Computed values

HSE12 gives the (11-20) surface of Tl2MnSnCl6 [R-3] (3.7 Å film) (remark: not the ground state) a computed bandgap energy of 2.77 eV.
SOGGA predicts that Sc₄AsSbBi₂ [P2/m, #10] has a DOS near EF (about ±0.4 eV) of 0.265 states/eV per atom.
rMS-RPBEl predicts that CrWCN [P3m1, #156] has a DOS near EF (about ±0.4 eV) of 0.526 states/eV per atom.
r²SCAN gives a neutral Si-on-Co antisite (6-fold site) in Zr4Co7Ge3Si3 [R3m] (34-atom cell, from the pure elements) a ΔEf of 2.87 eV.
HSE06 predicts that a neutral Mg-on-Ni antisite (site 4 of 4) in MgZr3Ni8 [Cm] (36-atom cell, from the pure elements) (remark: doubtful: it includes the strain energy of another functional's geometry) has a ΔEf of 1.02 eV.
HSE06 gives the (101̄0) face of AuNiBi₂ [P3̄m1, #164] (15.0 Å film) (remark: doubtful) a DOS near EF (about ±0.2 eV) of 0.348 states/eV per atom.
PET-OMat-S (machine-learned potential) predicts that Au₃Cu₃Ga [P6₃/m, #176] has a bulk modulus of 129 GPa.
SG4 predicts that BaSrZrTaO₆ [F4̄3m, #216] has a bulk modulus of 178 GPa.
r²SCAN predicts that a neutral Ga vacancy (site 1 of 3) in Ga5Al2PAs6 [I-4m2] (28-atom cell, from the pure elements) has a ΔEf of 3.94 eV.
GGA-PBEsol predicts that BaSrAg₂Zn₂ [P3̄m1, #164] (remark: without LO-TO splitting) has a maximum zone-center phonon frequency (no LO-TO splitting) of 149 cm-1.
SevenNet-0 (machine-learned potential) predicts that the (101̄0) face of Hf₂CrB₆ [P6/mmm, #191] (13.8 Å film) has a surface energy σ of 2.87 J/m2.
r²SCAN predicts that the (101̄0) face of Hf₂ZrC₂N [P3̄m1, #164] (11.3 Å film) has a computed bandgap energy of 0.00 eV.
MS-PBEl predicts that the (1 0 0) face of SrPt₂CuGa [I4̄m2, #119] (8.3 Å film) (remark: doubtful: it includes the strain energy of another functional's geometry) has a surface energy σ of 1.04 J/m2.
optB88-vdW predicts that the (0 1 0) face of LiSnBr₃ [P2₁/m, #11] (8.6 Å film) has an EA of 3.42 eV.
GGA-PBEsol gives BaSrPt₂Te₂ [Imm2, #44] a cell volume per atom of 27.0 Å3/atom.
HSE06 predicts that a substitutional indium impurity at the lead site in CsNaPbF₆ [P312, #149] (25% In) has a computed HOMO-LUMO gap of 3.007 eV, a total magnetic moment per cell of 1 μ_B and a highest spin magnetic moment among all atomic sites of 0.496 μ_B.
r²SCAN predicts that the (100) surface of Ru4NiSi5 [C2/m] (5.9 Å film) has a work function Φ of 4.72 eV.
mBEEF predicts that a neutral titanium monovacancy (site 1 of 3) in LiTi₃O₆ [R3, #146] (40-atom cell, from the pure elements) (remark: doubtful: it includes the strain energy of another functional's geometry) has a ΔEf of 2.94 eV.
r2SCANh gives KOsF₆ (potassium hexafluoroosmate(V)) [R3̄m, #166] an energy at which optical absorption first reaches 10 per micrometre of 5.567 eV, a reflectance at 589 nm of 5.564 %, a n(589 nm) of 1.617, a 589 nm extinction coefficient of 0.000, a n(193 nm) of 1.607 and a 193 nm extinction coefficient of 1.570.
HSE06 gives Cs substituting for Ba in scheelite-type BaWO4 [I41/a] (1 in 4) (remark: doubtful: it includes the strain energy of another functional's geometry) an energy of substitution of 6.70 eV.
HISS gives a (110)-oriented slab of BaPdGa (about 10 Å thick (on the ordered crystal's own axes), with La for the outermost Ba) a computed bandgap energy of 0.00 eV.
SevenNet-0 (machine-learned potential) predicts that Zr₄NiPd₃Bi₄ [Fmm2, #42] (remark: doubtful: it includes the strain energy of another functional's geometry) has a ΔHf of -0.40 eV/atom.
GGA-PBEsol predicts that the (101̄0) face of Fe₅Sn [P3̄m1, #164] (10.6 Å film) has a surface energy σ of 2.38 J/m2.
r²SCAN predicts that the (1 0 0) face of CeOBiS₂ [P4/nmm, #129] (8.1 Å film) has a work function Φ of 3.86 eV.